{"compound": "hydroxylated α-Al2O3(0001), with 15.3 bridging OH per nm²", "system": "O atom (in C2CoO2; bonded to C; one of 2 alike) of the adsorbed product of the step O-H* + CoCp(CO)2 → O-Co(CO)2* + CpH, coverage 0.73 per nm²", "method": "PBEsol ΔSCF on r2SCAN+rVV10 geometries", "remark": "not checked against measurements; the product may have lower forms; less sure, as electrons probably drifted into a level that the hole pulls down", "core-level O 1s binding-energy shift (relative to O bonded to C in gaseous CoCp(CO)2) [eV]": -1.39}
{"compound": "amorphous InGaZnO4 capped with amorphous SiO2", "system": "O atom (bonded to 1 H at 0.97 Å, 1 Ga at 1.86 Å and 1 In at 2.35 Å; bonded to the added H; 6.3 Å into the amorphous InGaZnO4 from the interface) at C on O's site with added H (charge +5; 5.2 Å into the amorphous InGaZnO4 from the interface) in a stack", "method": "HSE06 ΔSCF", "remark": "atoms' shifts narrowly missed their lab check; one small model of the interface; includes a wider rearrangement of the stack; an unsure alignment; atoms move off their sites", "O 1s chemical shift from the average binding energy in the bulk-like region of the amorphous InGaZnO4 in the absence of the defect [eV]": 1.63}
{"compound": "Al2O3 on the As-terminated In0.5Ga0.5As(001) surface", "system": "added O atom (bonded to 1 Al at 1.72 Å and 1 Ga at 1.81 Å with an angle of 137°; 0.7 Å into the In0.5Ga0.5As from the interface) at an As dangling bond (backed by one Al, one Ga and one In) with O in place of the As (charge 0; 0.7 Å into the In0.5Ga0.5As from the interface) in a stack", "method": "PBEsol ΔSCF on HSE06 geometries", "remark": "atoms' shifts narrowly missed their lab check; one small model of the interface; the alloy is an ordered stand-in; includes this model's interface dipole", "O 1s chemical shift from the average binding energy in the bulk-like region of the amorphous Al2O3 in the absence of the defect [eV]": -2.50, "initial-state (IS) core-level shift ΔEIS of O 1s, with the mean binding energy inside the defect-free amorphous Al2O3 taken as zero [eV]": -1.39, "O 1s final-state shift, referenced to the mean peak position in the interior of the pristine amorphous Al2O3 [eV]": -1.11}
{"compound": "monoclinic hafnium dioxide", "space_group": "P21/c", "system": "W_Hf–Ca_Hf, charge 0, atom: O with 1 W at 1.83 Å, 1 Hf at 2.19 Å and 1 Ca at 2.42 Å, 1.8 Å from the defect", "method": "HSE06 ΔSCF on r2SCAN geometries", "remark": "such values missed their lab check", "O 1s XPS chemical shift vs. the equivalent site in the defect-free crystal [eV]": 0.71, "ΔEB(O 1s) relative to the perfect-crystal O site average [eV]": 0.45}
{"compound": "C-type scandium(III) oxide", "system": "Zr_Sc–Mg_Sc, charge 0, on the Sc site with 6 O at 2.12 Å and the Sc site with 6 O at 2.08 to 2.16 Å, atom: O with 1 Zr at 2.05 Å, 2 Sc at 2.10 to 2.17 Å and 1 Mg at 2.17 Å, 2.1 Å from the defect", "method": "r2SCAN ΔSCF", "remark": "such values missed their lab check", "O 1s binding energy shift with respect to the pristine bulk [eV]": 0.17, "initial-state contribution to the O 1s core-level shift relative to the perfect crystal [eV]": 0.12, "final-state term of the O 1s CLS (referenced to the defect-free bulk) [eV]": 0.05}
{"compound": "amorphous In-Ga-Zn-O (In:Ga:Zn = 3:2:1)", "system": "O atom (neighbours Ga at 1.89 Å (which has 5 O), In at 2.06 Å (5 O), In at 2.20 Å (5 O); 2.24 Å from the defect) at an O vacancy holding one H (charge -1; as H on metal; the missing O was bonded to 2 In and 1 Ga; nearest metals Ga at 1.9 Å, In at 2.3 Å, In at 2.3 Å, In at 3.3 Å and In at 3.5 Å)", "method": "LAK ΔSCF on r2SCAN geometries", "remark": "not checked against measurements; a learned potential made the glass; it may ionize in a larger cell; metals trap two of the electrons, and in HSE06 such forms are almost never as stable as charge +1; without the cell's charged background, about 0.2 eV higher per unit of positive charge", "O 1s BE shift vs. mean O BE of the defect-free film [eV]": -0.49}
{"compound": "hydroxylated anatase TiO2(001) surface (4.7 terminal OH/nm²)", "system": "O atom (bonded to H and O, and to Ti of the surface) of intact adsorbed H2O2, surface concentration Γ = 0.78 nm⁻²", "method": "PBEsol ΔSCF on r2SCAN+rVV10 geometries", "remark": "not checked against measurements; the real surface's full reconstruction is left out; less sure, as electrons probably drifted into a level that the hole pulls down", "O 1s core-level shift with respect to O bound to H and another O in gaseous H2O2 [eV]": -0.78}
{"compound": "amorphous SiO2 capped with amorphous Al2O3", "system": "O atom (bonded to 1 H at 1.01 Å and 2 Al at 1.75 to 1.85 Å; bonded to the added H; 2.3 Å into the amorphous Al2O3 from the interface) at an O vacancy with added 2 H (charge +4; 2.0 Å into the amorphous Al2O3 from the interface) in a stack", "method": "PBEsol ΔSCF on HSE06 geometries", "remark": "atoms' shifts narrowly missed their lab check; one small model of the interface; includes a wider rearrangement of the stack; an unsure alignment; atoms move off their sites; the passivant doesn't stay bonded at the defect", "O 1s chemical shift from the average binding energy in the bulk-like region of the amorphous Al2O3 in the absence of the defect [eV]": 3.20, "initial-state (IS) core-level shift ΔEIS of O 1s, with the mean binding energy inside the defect-free amorphous Al2O3 taken as zero [eV]": 2.83, "O 1s final-state shift, referenced to the mean peak position in the interior of the pristine amorphous Al2O3 [eV]": 0.37}
{"compound": "hydroxylated (0001) surface of hexagonal La2O3 with 10.0 OH groups per nm²", "system": "O atom (in C3H8AlO2; bonded to C and Al; accepting 2 H bonds from O) of the adsorbed product of the step O-AlMe(OiPr)* + H2O → O-Al(OH)(OiPr)* + CH4 (earlier: AlMe2(OiPr) monomer binds at O-H and loses Me as CH4), surface concentration Γ = 0.83 nm⁻²", "method": "HSE06 ΔSCF on r2SCAN+rVV10 geometries", "remark": "not checked against measurements; one of several forms of this termination; the surface is metastable, as it has a lower form; the product may have lower forms; a little less sure, as it converged slowly", "O 1s core-level shift (CLS) referenced to the O with bonded neighbors C and Al in the free Me2Al(OiPr) molecule [eV]": -1.61}
{"compound": "Al2O3 on Al0.25Ga0.75N(0001)", "system": "O atom (bonded to 2 Al at 1.77 Å and 1 Ga at 2.01 Å; 2.3 Å from the defect's centre; 0.9 Å into the amorphous Al2O3 from the interface at the Ga face (0001) of Al0.25Ga0.75N) at interstitial H (charge -1; 0.3 Å into the amorphous Al2O3 from the interface at the Ga face (0001) of Al0.25Ga0.75N) in a stack", "method": "r2SCAN ΔSCF on HSE06 geometries", "remark": "atoms' shifts narrowly missed their lab check; one small model of the interface; the glass has partly ordered", "O 1s chemical shift from the average binding energy in the bulk-like region of the amorphous Al2O3 in the absence of the defect [eV]": -0.94}
{"compound": "Mo(110)/monoclinic HfO2(010)/Mo(110) with an excess of 5.6 O atoms nm⁻²", "system": "O atom (bonded to 1 Hf at 1.97 Å and 2 Mo at 2.03 to 2.09 Å; 3.4 Å from the defect's centre; 1.3 Å outside the electrode's outer plane) at Y on Hf's site (3.0 Å into the monoclinic HfO2(010) from the electrode's outer plane) in a stack", "method": "LAK ΔSCF on r2SCAN geometries", "remark": "atoms' shifts narrowly missed their lab check; one small model of the interface; atoms move off their sites; the shift's zero is unsure by a few tenths of an eV", "O 1s binding energy shift referenced to the average in defect-free monoclinic HfO2(010) at 3–5.5 Å from the metal [eV]": -0.28}
{"compound": "amorphous In-Ga-Zn oxide (In:Ga:Zn = 1:3:6)", "system": "O atom (neighbours Ga at 1.84 Å (which has 4 O), Zn at 1.87 Å (4 O), Ga at 1.95 Å (3 O); 3.39 Å from the defect) at an O vacancy holding one H (charge -1; as H on metal; the missing O was bonded to 1 Ga and 3 Zn; nearest metals Zn at 1.9 Å, Zn at 2.0 Å, Ga at 2.1 Å, Zn at 2.7 Å and Ga at 2.8 Å)", "method": "r2SCAN ΔSCF", "remark": "not checked against measurements; a learned potential made the glass; metals trap two of the electrons, and in HSE06 such forms are almost never as stable as charge +1; without the cell's charged background, about 0.2 eV higher per unit of positive charge", "O 1s BE shift vs. mean O BE of the defect-free film [eV]": -0.11}